Calculated properties

The (100) surface of VMnC (space group I-4m2) (3.9 Å film) was studied in MACE-MPA-0 (machine-learned potential), where its γ_surf equals 1.95 J/m2.
Within r²SCAN, PtPdGeSi (space group Pmn21) is found to have a DOS near EF (about ±0.2 eV) of 0.233 states/eV per atom.
Within rev-vdW-DF2, S_Se (next to 2 Hf and 1 Sn) in HfSnSe4 (space group P2/m) (1 in 16) is found to have a DOS near EF (about ±0.4 eV) of 0.220 states/eV per atom.
Within PET-OMAD-S (machine-learned potential), a (100) slab of WRuO4 (space group Cmmm) (13.5 Å film) is found to have a γ_surf of 1.42 J/m2.
A freestanding sheet of orthorhombic AgF2 (1 layer) was studied in LDA, where its energy of cleavage equals 0.64 J/m2.
Within LDA, a freestanding sheet of MoAsBr (remark: doubtful) is found to have an IP of 6.05 eV.
A (11-20) slab of GaVC2 (space group R3m) (8.2 Å film) was studied in GGA-PBEsol, where its electron affinity equals 3.99 eV.
A freestanding sheet of GaTeCl (space group Pnnm) (1 layer) was studied in PBE+D3, where its electron effective mass equals 0.31 m0.
Within GGA-PBE, a (010) slab of Ge2ScSbTe5 (space group Cm) (5.9 Å film) is found to have an IP of 4.58 eV.
Within PBEsol+D3, a (11-20) slab of MgZnO2 (space group P3m1) (9.9 Å film) is found to have an IP of 5.55 eV.
Cd substituting for In in InGa3Se3S (space group P3m1) (under +2% of biaxial strain in the (0001) plane (on the ordered crystal's own axes), 1 in 4) was studied in PET-OMat-S+D3(BJ) (machine-learned potential), where its energy of substitution equals 0.77 eV.
Within LDA, a sheet of In3TeSeS (space group Cm) (2 layers) is found to have an electron effective mass of 0.15 m0.